formula & case & method & remark & result \\
\hline
gaseous MoCl4I & name: tetrachloroiodomolybdenum & B2GP-PLYP-D3(BJ)//ωB97X-D3(BJ) & not checked against measurements & first vertical ionization energy 8.53 eV; EA_adiab 3.90 eV \\
F-terminated Si(100)-(2×1) (one F per dimer atom) & C atom (in CH3; bonded to 3 H, and to Si of the surface) of reacted InMe3 (split into C2H6FIn (with F from the slab, with no bond to the surface) and CH3 (on Si)), 0.85 nm⁻² coverage & r2SCAN on r2SCAN+rVV10 geometries & other products may be lower & ground-state QTAIM charge of C -0.67 e; QTAIM charge of C in the presence of the core hole, including the hole's charge -1.41 e; increase in the adsorbate's Bader electron population with the core hole (an overestimate of the charge transfer) 0.29 \\